Task: estimate the r²SCAN+D3(BJ) result for SiGeBi2Se6 in P31m (remark: doubtful).
Answer: conduction-band effective mass 0.18 m0

Q: What does r²SCAN give for orthorhombic HfNbFe in Imma, no. 74 (remark: without LO-TO splitting)?
A: The highest phonon wavenumber at q = 0 (without LO–TO splitting) is 310 1/cm.

Q: What does GGA-PBEsol give for MgZn3Te4 in P-43m?
A: The crystal density is 5.189 g/cm3, the avg. NN distance rNN is 2.655 Å, the lattice parameter a is 6.161 Å and the average Mg-site bond length (4 nearest neighbors) is 2.752 Å.

Task: estimate the r²SCAN result for trigonal TiAuZn in P-3m1, no. 164 (on the lattice of TiRhZn).
Answer: avg. NN distance rNN 2.554 Å and average Au-site bond length (14 nearest neighbors) 2.911 Å

Q: What does GGA-PBEsol give for monoclinic Pb2Ge3 in C2/m, no. 12?
A: The calculated band gap Eg is 0.00 eV.

Q: What does r²SCAN+rVV10 give for IrCu8 in I4/mmm (+1.5% uniaxial strain along [110])?
A: The near-Fermi-level density of states (DOS, window half-width ≈ 0.2 eV) is 0.438 states/eV per atom, the strain energy per atom is 0.694 meV/atom and the axial stress under uniaxial loading (tensile positive) is 1.248 GPa.

Q: What does GAM give for hexagonal LaCu3Al2 in P6/mmm, no. 191?
A: The mean atomic volume is 17.3 Å³ per atom.

Q: What does SevenNet-l3i5 (machine-learned potential) give for monoclinic CrGaV2O8 in C2/m, no. 12?
A: The Voigt–Reuss–Hill shear modulus is 45.91 GPa, the isotropic Young's modulus in the Voigt–Reuss–Hill (VRH) scheme is 117.1 GPa, the Hill-averaged Poisson ratio is 0.275, the polycrystalline longitudinal sound velocity is 6.097 km s⁻¹, the vt (polycrystal) is 3.397 km s⁻¹ and the ΘD (elastic) is 488.8 K.